{"formula": "Si adatom on a MnP-type IrSi(011) surface whose outermost layer is silicon", "case": "unreconstructed surface, lowest-energy termination", "xc": "PBEsol", "remark": "the same calculation in r2SCAN missed its lab check on pure metals' adatoms; the perfect crystal would probably distort at 0 K; the crystal distorts easily, so it may depend on the cell; may not be converged with the cell's size", "ΔE_f + ΔE_m for diffusive transport along [100], stoichiometric crystal at 300 °C [eV]": 2.18, "E_f + E_m, diffusion ⊥ [100], stoichiometric, 300 °C [eV]": 1.25}
{"formula": "Cu₃Al", "sg": "No. 59", "case": "copper monovacancy (VCu), in the setting with a < b", "xc": "PBEsol", "remark": "the same calculation in r2SCAN missed its lab check on diffusion in compounds", "defect formation energy plus migration barrier along the c axis, stoichiometric crystal at 300 °C [eV]": 1.99}